{"compound": "InGaZnO4", "space_group": "R3m", "system": "-1.5% biaxial strain in the (11-20) plane", "method": "DFT-PBEsol", "computed minimum direct band gap [eV]": 1.180, "observed": "unstrained InGaZnO4 (R-3m): band gap = 3.5 eV (single crystal)"}
{"compound": "orthorhombic FeIr2", "space_group": "Fmmm, no. 69", "method": "WC", "net spin moment [μB/atom]": 0.00}
{"compound": "cubic BeSrCaFeO6", "space_group": "F-43m, no. 216", "method": "DFT-PBEsol", "lowest optical-branch frequency at the BZ center (negative for an imaginary mode) [cm⁻¹]": -418.1}
{"compound": "trigonal GeC", "space_group": "P3m1, no. 156", "system": "-2% biaxial strain in the (0001) plane", "method": "rev-vdW-DF2", "average DOS within approximately ±0.2 eV of the Fermi level [states/eV per atom]": 0.185, "strain energy Es [meV per atom]": 9.800, "mean in-plane stress (negative in compression) [GPa]": -6.444}
{"compound": "triclinic Ag2Zn2AlGaSe6", "space_group": "P1, no. 1", "method": "DFT-HSE06", "bulk modulus [GPa]": 57}
{"compound": "SrFeCr2O8", "space_group": "P-3m1", "system": "+2% uniaxial strain along [11-20]", "method": "DFT-r2SCAN", "average DOS within approximately ±0.4 eV of the Fermi level [states/eV per atom]": 0.248, "spin polarisation near the Fermi level [%]": -99.35, "highest spin moment of any atom [μ_B]": 3.778, "strain energy Es [meV per atom]": 1.164, "axial stress under uniaxial loading (tensile positive) [GPa]": 1.341}
{"compound": "NaMgSb", "space_group": "P4/nmm", "method": "WC", "computed energy gap [eV]": 1.05}
{"compound": "VFeNi2", "space_group": "P4/mmm", "system": "+1% biaxial strain in the (001) plane", "method": "DFT-PBEsol", "remark": "doubtful", "net spin moment [μB/atom]": 0.22}
{"compound": "orthorhombic Cu2HgSnSe2S2", "space_group": "Fmm2, no. 42", "system": "-1.6% biaxial strain in the (001) plane", "method": "DFT-r2SCAN", "longest Cu–neighbour distance in the first coordination sphere [Å]": 2.426, "out-of-plane strain ε⊥ for the (001) orientation [%]": 2.121}
{"compound": "tetragonal Ca4PS2Cl", "space_group": "I4/mmm, no. 139", "method": "TPSSh", "computed minimum direct band gap [eV]": 2.221}
{"compound": "monoclinic Cs2Rb2TeSe", "space_group": "C2/c, no. 15", "system": "Imma order", "method": "DFT-r2SCAN", "computed energy gap [eV]": 2.20}
{"compound": "rhombohedral TiZr2Rh4Zn", "space_group": "R-3m, no. 166", "method": "DFT (LDA)", "remark": "doubtful: it includes the strain energy of another functional's geometry", "formation energy per atom [eV atom⁻¹]": -0.76}
{"compound": "shandite-type Rh3Pb2S2", "system": "+1.6% biaxial strain in the (0001) plane, other dimensions held", "method": "DFT-PBEsol", "average DOS within approximately ±0.2 eV of the Fermi level [states/eV per atom]": 0.575, "strain energy Es [meV per atom]": 6.938, "mean in-plane stress (negative in compression) [GPa]": 3.686}
{"compound": "SnS2", "system": "sheet", "method": "DFT-PBEsol", "computed energy gap [eV]": 1.52}
{"compound": "tetragonal HgMgSeTe", "space_group": "P-4m2, no. 115", "method": "DFT-PBEsol", "formation energy per atom [eV atom⁻¹]": -0.57}
{"compound": "trigonal BaYCu2Pb2", "space_group": "P-3m1, no. 164", "method": "PET-OMat-S (machine-learned potential)", "remark": "without LO-TO splitting", "maximum zone-center phonon frequency (no LO-TO splitting) [cm⁻¹]": 154}
{"compound": "paramontroseite VO2", "system": "+2% uniaxial strain along [001]", "method": "DFT-HSE06", "remark": "doubtful", "computed energy gap [eV]": 0.81, "observed": "unstrained VO2 (phase not stated): band gap = 0.6 eV (insulating phase)"}
{"compound": "trigonal NaCuBrI", "space_group": "P3m1, no. 156", "system": "on the lattice of AgCuBrI", "method": "DFT-r2SCAN", "computed energy gap [eV]": 2.00}
{"compound": "tetragonal FePbGe", "space_group": "P4/mbm, no. 127", "method": "DFT-PBEsol", "average DOS within approximately ±0.4 eV of the Fermi level [states/eV per atom]": 0.709, "spin polarisation near the Fermi level [%]": -28.54, "highest spin moment of any atom [μ_B]": 1.739, "ΔE relative to the Ima2 configuration [meV per atom]": -9.694}
{"compound": "cubic WMnFeZn", "space_group": "F-43m, no. 216", "system": "on the lattice of WMnFeAl", "method": "AM05", "average DOS within approximately ±0.2 eV of the Fermi level [states/eV per atom]": 0.909, "avg. Fermi velocity vF [10⁵ m/s]": 1.852, "spin polarisation near the Fermi level [%]": -72.86, "highest spin moment of any atom [μ_B]": 0.592}
{"compound": "Au2InBi2", "space_group": "P21/m", "system": "+1.6% biaxial strain in the (100) plane", "method": "SevenNet-0 (machine-learned potential)", "remark": "doubtful: it relaxed to a cell whose proportions differ from the given one's by over 8%", "atomic volume [Å³/atom]": 27.1}
{"compound": "C8H5ClN4", "space_group": "P-1", "system": "+1% biaxial strain in the (001) plane", "method": "DFT (LDA)", "computed minimum direct band gap [eV]": 2.441}
{"compound": "cubic PbZrS3", "space_group": "Pm-3m, no. 221", "method": "DFT (LDA)", "formation energy per atom [eV atom⁻¹]": -1.01}
{"compound": "CaFeIrGe2", "space_group": "I-4m2", "system": "+0.75% biaxial strain in the (100) plane", "method": "MACE-MPA-0 (machine-learned potential)", "atomic volume [Å³/atom]": 17.7}